Calculated properties

Tl2PbZrSe4 (C2/c) by r2SCAN+rVV10 => density 7.56 g/cm³, energy above competing phases -10 meV/atom, cohesive energy 4.04 eV/atom
Br6 Se2 Zr3 (P-3m1) by r2SCAN+rVV10 => density 4.94 g/cm³, energy above competing phases 19 meV/atom, cohesive energy 4.50 eV/atom, states at Fermi level 0.47 per eV per atom
Re2SiC (P63/mmc) by r2SCAN => density 14.44 g/cm³, energy above competing phases 322 meV/atom, cohesive energy 6.73 eV/atom, states at Fermi level 0.49 per eV per atom
Cr3 F7 (P-1) by r2SCAN+U => density 3.07 g/cm³, energy above competing phases 59 meV/atom
Li9 Sm3 Tl4 (C2) by PBEsol => density 6.64 g/cm³, states at Fermi level 0.45 per eV per atom
Be2 Co3 Ge1 (P-3m1) by r2SCAN => density 7.74 g/cm³, energy above competing phases -11 meV/atom, cohesive energy 4.48 eV/atom, states at Fermi level 0.25 per eV per atom
Ba1 F6 O1 Sc2 (Amm2) by r2SCAN => density 4.25 g/cm³, cohesive energy 5.99 eV/atom
Be1 Li1 P1 (P4/nmm) by PBE => density 2.00 g/cm³, energy above competing phases -126 meV/atom, cohesive energy 3.54 eV/atom; vs experimental value: density = 1.98 g/cm³ (anti-PbFCl type)
L12 Fe3Ni by r2SCAN => density 8.06 g/cm³, energy above competing phases 85 meV/atom, cohesive energy 4.64 eV/atom, states at Fermi level 0.97 per eV per atom
KTaF6 (P42/mcm) by r2SCAN => density 4.14 g/cm³, energy above competing phases -42 meV/atom, cohesive energy 5.27 eV/atom
P2O2F4 (P-1) by r2SCAN+D4 => density 2.32 g/cm³, energy above competing phases 41 meV/atom
B1 Co4 Nd1 (P6/mmm) by r2SCAN => density 8.51 g/cm³
Ge2 Li1 Mg1 Ni4 (P4/mmm) by r2SCAN => density 7.24 g/cm³, cohesive energy 3.98 eV/atom, states at Fermi level 0.57 per eV per atom
Bi2 Br1 O4 Tl1 (P4/mmm) by r2SCAN => density 9.08 g/cm³, energy above competing phases -1 meV/atom, cohesive energy 3.56 eV/atom
Cs1 O6 P1 S1 (P1) by r2SCAN+rVV10 => density 3.06 g/cm³, energy above competing phases 60 meV/atom, cohesive energy 4.64 eV/atom
Bi1 Zr3 (P6_3/mmc) by r2SCAN => density 8.72 g/cm³, cohesive energy 5.06 eV/atom, states at Fermi level 1.281 per eV per atom
H1 Mn2 O4 (P2/m) by r2SCAN+U => density 4.69 g/cm³
Al1 Li1 O6 Pt2 (R3) by r2SCAN+rVV10 => density 8.69 g/cm³, cohesive energy 4.99 eV/atom
Cd1 Te1 (P4_2/mnm) by r2SCAN+rVV10 => density 5.47 g/cm³, cohesive energy 2.38 eV/atom; vs experimental value: Cd1 Te1 (F-43m): density = 5.85 g/cm³ (300 K); Cd1 Te1 (ZnS type, F-43m): cohesive energy = 99 kcal/mol (atomization enthalpy at 298 K, thermochemical cycle)
Fe1 H2 Sc2 (I4/mmm) by PBE => density 4.17 g/cm³, energy above competing phases 152 meV/atom, cohesive energy 3.87 eV/atom, states at Fermi level 0.66 per eV per atom
As2 Ge2 Sn1 (P-3m1) by r2SCAN => density 5.15 g/cm³, energy above competing phases 47 meV/atom, cohesive energy 3.36 eV/atom, states at Fermi level 0.008 per eV per atom
Sr2(BH4)3Br (Cmcm) by r2SCAN => density 2.21 g/cm³, energy above competing phases 1 meV/atom, cohesive energy 3.45 eV/atom
B1 F1 O1 (Pca2_1), no spin by r2SCAN+rVV10 => density 2.80 g/cm³, cohesive energy 6.14 eV/atom
Gd1 Hg1 (Pm-3m) by r2SCAN => density 11.45 g/cm³, cohesive energy 2.79 eV/atom, states at Fermi level 0.67 per eV per atom